First-principles data

SrAu2ZnSn (I-4m2) by r2SCAN meta-GGA => density of states within about 0.2 eV of the Fermi level 0.464 states/eV per atom
MoPt6Ni5 (Immm, #71), (001) slab, 5.7 Å film by GGA-PBEsol => surface energy 2.39 J/m2
In3Ga2AlAs6 (P1), P substituting for As (site 1 of 3), 1 in 18 by HSE06 hybrid DFT => substitution energy 0.01 eV
Ba2VO4 (P21/c) by BEEF-vdW => largest spin moment on one atom 0.837 μB
Sr2Ag4In3Al (P-4m2) by SOGGA11 => density of states within about 0.4 eV of the Fermi level 0.498 states/eV per atom
Hf3RhCo2 (P4/mmm, #123), (110) slab, 8.9 Å film by r2SCAN meta-GGA => surface energy 1.99 J/m2
Fe2Ge (P-62m, #189), Cr replacing Fe (12-fold site), 1 in 18 by GGA-PBEsol (remark: doubtful: it relaxed to a cell whose proportions differ from the given one's by over 8%) => density of states within about 0.4 eV of the Fermi level 0.882 states/eV per atom, spin polarisation near the Fermi level -36.40 %, net spin moment of the cell 33.68 μB, largest spin moment on one atom 2.288 μB
Ba2Pt2In (C2/c, #15) by r²SCAN+SOC (remark: doubtful: it includes the strain energy of another functional's geometry) => formation energy -0.81 eV/atom
Sr2AuBi (Fm-3m), (110) surface, 11.1 Å film by HSE06 hybrid DFT => computed smallest direct gap 0.784 eV
AgSn2 (I4/mmm, #139), Ga replacing Sn, 1 in 18 by r2SCAN meta-GGA => substitution energy 0.05 eV
Fe2NiTe2, Co replacing Fe in a sheet, 1 in 8 by r2SCAN meta-GGA => density of states within about 0.4 eV of the Fermi level 0.598 states/eV per atom, spin polarisation near the Fermi level -18.80 %, net spin moment of the cell 26.97 μB, largest spin moment on one atom 3.168 μB
Ta2Ge (I4/mcm, #140), Sn replacing Ge, 12.5% Sn by HSE06 hybrid DFT => density of states within about 0.4 eV of the Fermi level 0.458 states/eV per atom
GdNbO4 (I41/a), (001) surface, 5.5 Å film by PBEsol+SOC => surface energy 0.84 J/m2
La2AsBi (R-3m, #166), (10-10) slab, 7.7 Å film by GGA-PBEsol => surface energy 1.14 J/m2
Ta2Au (Fmmm, #69), Zr replacing Ta, 8.33% Zr by r2SCAN meta-GGA => lattice constant a 3.720 Å, lattice constant b 4.295 Å, lattice constant c 13.36 Å, mean distance from the doped site to its 12 nearest neighbours 2.976 Å, change in volume per atom 1.298 %
Ta3WO6 (R3, #146), vanadium replacing Ta (site 3 of 3), 1 in 12 by HSEsol (remark: doubtful: the cells may differ in a second way, such as a distortion that only some of them made, so their differences needn't come from the stated change) => density of states within about 0.4 eV of the Fermi level 0.088 states/eV per atom